DFT results

[r²SCAN+D4] carbon tetrachloride phase III: net magnetic moment = 0.0 μB/atom
[r²SCAN+rVV10] chromium sulfide chloride (space group P2/c, #13): net magnetic moment = 0.0 μB/atom
[DFT-r2SCAN] CoLi2O2 (space group P-4m2, #115): net magnetic moment = 0.0 μB/atom
[DFT-r2SCAN] Bi2CoMnO6 (space group P2_1/c, #14): net magnetic moment = 0.6 μB/atom
[r²SCAN+rVV10] Mg6O8Pt (space group Fm-3m, #225): net magnetic moment = 0.0 μB/atom
[DFT-PBE] Al2MgNi (space group Fm-3m, #225): net magnetic moment = 0.0 μB/atom
[DFT-PBE] MnRb2S2 (space group Ibam, #72): net magnetic moment = 0.0 μB/atom
[DFT-PBE] AgPb2SbTe4 (space group Cmmm, #65): net magnetic moment = 0.0 μB/atom